Computed values

LiMgLa2Ru2Si4 (C222), +3% biaxial strain in the (001) plane, other dimensions held by DFT-LDA → mean density of states in a window of roughly ±0.2 eV centred on EF 0.803 states/eV per atom
KNaCdSnS4 (I-4), I-4 ordering, 33% unlike pairs by PET-OMat-S (machine-learned potential) → ΔEf -0.73 eV per atom
Mn2Fe2Co3 (Cm) by MEAM (force field) → K0 173 GPa
InCoS2 (P63/mmc) by MACE-MPA-0 (machine-learned potential) (remark: without LO-TO splitting) → top zone-centre optical mode 285 1/cm
BaAgBiTe3 (P21/m) by r²SCAN → atomic volume 35.1 Å³/atom
SnSiSe (P4/nmm) by r²SCAN (remark: without LO-TO splitting) → top zone-centre optical mode 219 1/cm
Mg2LaZnP3 (P63/mmc) by v2-sregTM → direction-averaged hole mass mh (harmonic mean) 0.284 m_e
La4PtSeS2 (Imma), Imma order with 62% unlike pairs by HSE → mean density of states in a window of roughly ±0.4 eV centred on EF 0.515 states/eV per atom
GeAs4STe6 (P-3m1), biaxially strained by +1.5% in the (0001) plane, cell otherwise fixed by HSE → calculated lowest direct band-gap energy E_dir 0.610 eV
NaVF3 (Imma) by GGA-PBEsol → K0 79 GPa
SrSbAsO6 (P312) by r²SCAN → ΔEf -2.05 eV per atom
Mn5Au7 (C2/m) by r²SCAN → mean density of states in a window of roughly ±0.4 eV centred on EF 0.386 states/eV per atom, spin polarization near the Fermi level -29.11 %, maximum local spin moment 4.188 Bohr magnetons
Al4S4TeSe (Cm) by DFT-LDA (remark: doubtful: it includes the strain energy of another functional's geometry) → ΔEf -0.99 eV per atom
Pt3Cu4 (R3m), +3% biaxial strain in the (10-10) plane by PET-OMAD-S (machine-learned potential) → atomic volume 13.7 Å³/atom
AgGaSO (P1), P1 ordering, 60% unlike pairs by B1WC (remark: doubtful: a label or description may not fit the structure that was computed) → onset of the high-absorption region (α ≥ 10/μm) 3.529 eV, reflectance (589 nm) 18.11 %, refractive index at 589 nm 2.481, imaginary part of the refractive index at 589 nm 0.014, refractive index at 193 nm 2.355, imaginary part of the refractive index at 193 nm 1.140
WCu4 (I4/m) by GGA-PBEsol → lowest Γ-point phonon frequency excluding acoustic modes (imaginary reported as negative) 135.3 1/cm